First-principles data

## TlIrTe2 (space group P-3m1, No. 164), keeping the KIrTe2 lattice
HISS results
electronic density of states near the Fermi level (within about 0.2 eV): 0.117 states/eV per atom

## Cu2IrAg (space group Pmmm, No. 47)
vdW-DF3-opt2 results
electronic density of states near the Fermi level (within about 0.2 eV): 0.905 states/eV per atom
mean magnitude of the group velocity on the Fermi surface: 3.503 10⁵ m/s

## ZrAg5 (space group P4/mmm)
rev-vdW-DF2 results
electronic density of states near the Fermi level (within about 0.2 eV): 0.480 states/eV per atom

## Nb4CP2N (space group P-3m1)
r2SCAN results
electronic density of states near the Fermi level (within about 0.2 eV): 0.430 states/eV per atom

## Zr3Au3Cu2 (space group P-62m, No. 189)
BLYP results
electronic density of states near the Fermi level (within about 0.2 eV): 1.035 states/eV per atom

## TaGe2 (tantalum digermanide) (space group P6_222, No. 180), under an applied pressure of 10 GPa
r²SCAN+SOC results
electronic density of states near the Fermi level (within about 0.2 eV): 0.338 states/eV per atom

## ScNiC2 (space group Amm2, No. 38)
r2SCAN results
electronic density of states near the Fermi level (within about 0.2 eV): 0.309 states/eV per atom
mean magnitude of the group velocity on the Fermi surface: 3.320 10⁵ m/s
isotropic shear modulus μ (Hill approximation): 104.2 GPa
Young's modulus E in the Hill approximation: 262.8 GPa
Poisson's ratio νH in the Hill approximation: 0.261
isotropic aggregate VP: 8.040 km s⁻¹

## CaInGe (space group P3m1), on the lattice of BaInGe
WC results
electronic density of states near the Fermi level (within about 0.2 eV): 0.528 states/eV per atom
mean magnitude of the group velocity on the Fermi surface: 5.089 10⁵ m/s

## fluorite-type CoSi2 (space group Fm-3m), +1% biaxial strain in the (110) plane
HSE06 results
electronic density of states near the Fermi level (within about 0.2 eV): 0.265 states/eV per atom
mean magnitude of the group velocity on the Fermi surface: 9.569 10⁵ m/s

## LuCo2BGe (space group I4mm, No. 107)
LDA results
electronic density of states near the Fermi level (within about 0.2 eV): 0.409 states/eV per atom

## PtAu3 (space group C2/m), +1.2% biaxial strain in the (001) plane
r²SCAN+SOC results
electronic density of states near the Fermi level (within about 0.2 eV): 0.386 states/eV per atom
mean magnitude of the group velocity on the Fermi surface: 7.340 10⁵ m/s

## BaPdLiGa (space group R3m), on the lattice of BaPdCuGa
r²SCAN+SOC results
electronic density of states near the Fermi level (within about 0.2 eV): 0.718 states/eV per atom
mean magnitude of the group velocity on the Fermi surface: 3.537 10⁵ m/s